Simulation summary

At the LAK + Landauer transport level, Al at the Σ11(113)[1$\bar{1}$0] STGB in bcc Mo (on Mo sites, solute coverage 1.01 atoms/nm²) (remark: the same calculation in r2SCAN missed its lab check on pure metals' clean boundaries; may not be converged) shows a solute-induced increase in specific grain boundary resistance of 0.022 fΩ m², an area-specific resistance of 0.932 fΩ m², a mean electron reflectivity of 52.3 % and a Landauer conductance per unit cross-sectional area of 0.5608 ×10¹⁵ S/m².

At the r2SCAN + Landauer transport level, P at the (10$\bar{1}$3)[1$\bar{2}$10] symmetric tilt grain boundary in hcp Ru (on Ru sites, solute coverage 4.5 atoms/nm²) (remark: this method missed its lab check on pure metals' clean boundaries; may not be converged) shows a solute-induced increase in specific grain boundary resistance of 0.322 fΩ m², an area-specific resistance of 0.641 fΩ m², a mean electron reflectivity of 53.0 % and a Landauer conductance per unit cross-sectional area of 0.8265 ×10¹⁵ S/m².